| Formula | Symmetry | Case | Functional | Remark | Result |
|---|---|---|---|---|---|
| LiMg$_{2}$NiO$_{4}$ | C2/m | neutral vacant lithium site, Li-rich regime | r2SCAN+U | - | defect formation energy 3.8 eV |
| Ca$_{8}$Gd$_{15}$CuO$_{32}$ | C2/m | - | r2SCAN | the magnetic order is undecided | site magnetic moment (max.) 6.85 μB; volume magnetization μ$_{0M}$ 0.09 T; E(lowest non-FM order) − E(FM) -4 meV per magnetic atom |
| CoNiBeSi | F-43m | temperature: 1600 | PET-OMat, by classical dynamics at 300 K | - | coefficient of linear thermal expansion (CLTE) at 300 K from MD simulations using a universal machine-learning potential 12.9 10⁻⁶/K |
| HgCd2F6 | Immm | - | r2SCAN+rVV10 | - | density 7.51 g/cm³; energy above the lowest-energy combination of other phases 5 meV/atom; atomisation energy per atom 3.20 eV atom⁻¹ |